Calculated properties

With PBEsol+DMFT, we obtain for Hf2FeIr3 (Cmmm, no. 65) (uniaxial strain ∥ [001]: +1.5%, transverse dimensions constant) a largest paramagnetic-state d-shell local moment at long times of 1.835 μB and a largest instantaneous d-shell magnetic moment of 2.333 μB.
Calculations on RbCrSnSe4 (P1, no. 1) with PBEsol+DMFT yield a largest paramagnetic-state d-shell local moment at long times of 3.245 μB and a largest instantaneous d-shell magnetic moment of 3.452 μB.
With PBEsol+DMFT, we obtain for Fe2Ga2Se5 (P-3m1, no. 164) (remark: not the ground state) a largest paramagnetic-state d-shell local moment at long times of 3.800 μB and a largest instantaneous d-shell magnetic moment of 3.833 μB.
Calculations on Na2LiVH6 (Fm-3m, no. 225) with PBEsol+DMFT yield a largest paramagnetic-state d-shell local moment at long times of 2.132 μB and a largest instantaneous d-shell magnetic moment of 2.408 μB.
With PBEsol+DMFT, we obtain for VPd5Te (P4/mmm, no. 123) (-1.5% uniaxial deformation along [001]) a largest paramagnetic-state d-shell local moment at long times of 2.198 μB and a largest instantaneous d-shell magnetic moment of 2.675 μB.
Calculations on FeCoIn (I4mm, no. 107) with PBEsol+DMFT yield a largest paramagnetic-state d-shell local moment at long times of 2.181 μB and a largest instantaneous d-shell magnetic moment of 2.506 μB.
With PBEsol+DMFT, we obtain for Co3CuAl2 (P3m1, no. 156) (external pressure of 1.5 GPa) a largest paramagnetic-state d-shell local moment at long times of 0.547 μB, a largest instantaneous d-shell magnetic moment of 1.511 μB and a quasi-particle mass in units of the bare band mass of 1.819.
Calculations on TiMoTaO6 (P-31c) (-1.5% uniaxial strain along [11-20]) with PBEsol+DMFT yield a largest paramagnetic-state d-shell local moment at long times of 2.753 μB and a largest instantaneous d-shell magnetic moment of 2.932 μB.